Calculated properties

Compound; System; Theory; Remark; Molecular adsorption energy (negative if bound) [eV]
OH-terminated amorphous SiO2 (4.1 OH nm⁻²); "tetrakis(dimethylamido)hafnium adsorbed on a full inhibitor layer of trimethoxy(phenyl)silane (bound by SiPh(OMe)3 + H* → SiC8H11O2* + CH4O; 2.1 per nm²), less one molecule per cell,, 1.45 nm² cell"; r2SCAN+rVV10; "not checked against measurements; one patch of a glass that a learned potential made; the reference layer relaxed to a lower form; the slab has a lower form"; -1.01